(111) face of bare iridium, ordered monolayer of the thiol C11H25NS (R-SH → RS* + ½ H2, R = 11-aminoundecyl), grafting density 3.93 molecules/nm², 1 per simulation cell | rev-vdW-DF2 (remark: this kind of calculation missed its lab check; such tilts were far too large) | tail tilt angle θ from the surface normal 47 °